Simulation summary

Crystal & Space group & Functional & Remark & ΔH$_f$ [eV per atom] \\
\hline
KCd2Ge2As3 & R-3m & r2SCAN & - & -0.04 \\
MoFe$_3$B$_4$ & P-1, no. 2 & PBEsol & - & -0.37 \\
monoclinic NiCo$_2$Se$_4$ & - & optB88-vdW & doubtful: it includes the strain energy of another functional's geometry & -0.20 \\
Fe$_2$S$_3$N & Cc, no. 9 & RPA@PBEsol & doubtful: it includes the strain energy of another functional's geometry & -0.24 \\